Computed values

Formula	Space group	System	Theory	Calculated band gap [eV]
NbTa5Mo6	Immm	+5.4% shear strain between [001] and [010]	HSE06 hybrid DFT	0.00